DFT results

Task: estimate the DFT (r2SCAN) result for AlBaSi (P-6m2, #187) (-1.5% biaxial strain in the (0001) plane).
Answer: unit-cell parameter a 4.237 Å, lattice parameter c 5.251 Å, theoretical density 3.913 g cm⁻³, average nearest-neighbor distance 2.827 Å, shortest bond length from Al to its first coordination sphere 2.446 Å and longest Al bond length in the first coordination shell 2.446 Å